First-principles data

CaCl2, (101) film, about 14 Å thick, with Br for the outermost Cl by DFT (PBEsol) -> ionisation energy 6.90 eV
Al2Pt4LaMg in R-3m, (11-20)-oriented surface, film 10.7 angstroms in thickness by DFT (PBEsol) -> theoretical band-gap energy 0.00 eV